[PBE0-D3(BJ)//ωB97X-D3(BJ)] the gas-phase dissociation TeH(SiMe3) → Te(SiMe3) + H (remark: not checked against measurements): bond dissociation energy D_0 = 2.68 eV